First-principles data

With vdW-DF3-opt2, we obtain for Ge substituting for Si in Hf3IrAl3Si2 (P31m, #157) (substitution level 1/6) an electronic DOS in a window of about ±0.4 eV centered on the Fermi energy of 0.576 states/eV per atom.

With r2SCAN, we obtain for LaPd2Al2 (P4/nmm, #129) an electronic DOS in a window of about ±0.4 eV centered on the Fermi energy of 0.678 states/eV per atom.

Calculations on a neutral Te vacancy in Sc5Ge2Te2 (Cmce, #64) (calculated in a cell of 36 atoms) with r2SCAN+D3(BJ) yield an electronic DOS in a window of about ±0.4 eV centered on the Fermi energy of 0.848 states/eV per atom.

With rVV10, we obtain for vanadium substituting for W (next to 3 S and 3 Te) in Ta2W2S7Te (P3m1, #156) (substitution level 1/8) an electronic DOS in a window of about ±0.4 eV centered on the Fermi energy of 0.479 states/eV per atom.